Simulation summary

Within r2SCAN+rVV10, Hg₂CdS₃ (Cmc2₁) is found to have a spontaneous polarisation of 52.5 μC/cm², an upper limit of the energy barrier to polarisation reversal of 83.5 meV per atom, an upper bound to the double-well depth of the polar distortion of 83.5 meV per atom, an intrinsic coercive field E_c (upper bound) of 17.2 MV/cm and a total-energy difference E(nonpolar reference) − E(polar) of 83.5 meV per atom.

Within r²SCAN, BaSi4O9 (P321) is found to have a spontaneous polarisation of 0.0 μC/cm².